{"formula": "Li2Ba2BiP", "sg": "P-6m2, #187", "xc": "r²SCAN+rVV10 shifted to the HSE06 gap", "computed optical absorption onset relative to Eg [eV]": 0.31, "lowest photon energy with direct absorption coefficient α_dir ≥ 10 μm⁻¹ [eV]": 1.97, "direct optical absorption coefficient α at λ = 589 nm [per μm]": 19, "ideal solar cell efficiency η (thickness L = 0.5 μm, direct absorption) [%]": 23.5}
{"formula": "Li2ScInS4", "sg": "P2/m, #10", "xc": "r²SCAN shifted to the HSE06 gap", "computed optical absorption onset relative to Eg [eV]": 0.60, "lowest photon energy with direct absorption coefficient α_dir ≥ 10 μm⁻¹ [eV]": 3.25, "direct optical absorption coefficient α at λ = 589 nm [per μm]": 0.00, "ideal solar cell efficiency η (thickness L = 0.5 μm, direct absorption) [%]": 5.4}
{"formula": "NiCoPuO6", "sg": "P-31c, #163", "xc": "r²SCAN+U shifted to the HSE06 gap", "computed optical absorption onset relative to Eg [eV]": 0.10, "lowest photon energy with direct absorption coefficient α_dir ≥ 10 μm⁻¹ [eV]": 2.51, "direct optical absorption coefficient α at λ = 589 nm [per μm]": 0.00, "ideal solar cell efficiency η (thickness L = 0.5 μm, direct absorption) [%]": 16.4}
{"formula": "TiV2Se4", "sg": "C2/m, #12", "xc": "r²SCAN shifted to the HSE06 gap", "computed optical absorption onset relative to Eg [eV]": 0.08, "lowest photon energy with direct absorption coefficient α_dir ≥ 10 μm⁻¹ [eV]": 0.79, "direct optical absorption coefficient α at λ = 589 nm [per μm]": 36, "ideal solar cell efficiency η (thickness L = 0.5 μm, direct absorption) [%]": 18.8}
{"formula": "SrAcCuO4", "sg": "Cmcm, #63", "xc": "r²SCAN shifted to the HSE06 gap", "computed optical absorption onset relative to Eg [eV]": 0.02, "lowest photon energy with direct absorption coefficient α_dir ≥ 10 μm⁻¹ [eV]": 2.25, "direct optical absorption coefficient α at λ = 589 nm [per μm]": 4.3, "ideal solar cell efficiency η (thickness L = 0.5 μm, direct absorption) [%]": 23.2}
{"formula": "PbGa2NpCl8", "sg": "P2/m, #10", "xc": "r²SCAN+rVV10 shifted to the HSE06 gap", "computed optical absorption onset relative to Eg [eV]": 0.01, "lowest photon energy with direct absorption coefficient α_dir ≥ 10 μm⁻¹ [eV]": 4.59, "direct optical absorption coefficient α at λ = 589 nm [per μm]": 3.8, "ideal solar cell efficiency η (thickness L = 0.5 μm, direct absorption) [%]": 20.3}
{"formula": "NaBaSbS3", "sg": "P21/c", "xc": "r²SCAN+rVV10 shifted to the HSE06 gap", "computed optical absorption onset relative to Eg [eV]": 0.02, "lowest photon energy with direct absorption coefficient α_dir ≥ 10 μm⁻¹ [eV]": 3.29, "direct optical absorption coefficient α at λ = 589 nm [per μm]": 0.00, "ideal solar cell efficiency η (thickness L = 0.5 μm, direct absorption) [%]": 7.6}
{"formula": "TlSc2PuO8", "sg": "Cmmm", "xc": "r²SCAN shifted to the HSE06 gap", "computed optical absorption onset relative to Eg [eV]": 0.33, "lowest photon energy with direct absorption coefficient α_dir ≥ 10 μm⁻¹ [eV]": 3.15, "direct optical absorption coefficient α at λ = 589 nm [per μm]": 0.00, "ideal solar cell efficiency η (thickness L = 0.5 μm, direct absorption) [%]": 6.0}